crystal & system & functional & remark & standard deviation of the full EPR spectrum due to In, Ga and H hyperfine splittings [mT] & square root of the second central moment of the full EPR spectrum due to In, Ga and H hyperfine interactions without the nucleus contributing most [mT] & spin delocalization (participation ratio, fraction of the ~170-atom cell) \\
\hline
amorphous InGaZnO₄ & interstitial H (charge 0; as H on metal; nearest metals Zn at 1.8 Å, Ga at 2.5 Å, Ga at 2.6 Å, Ga at 2.8 Å and Zn at 2.9 Å) & r2SCAN & not checked against measurements; a learned potential made the glass; the structure isn't a minimum in HSE06; this form is never the stable one in HSE06 & 19.5 & 3.5 & 0.030 \\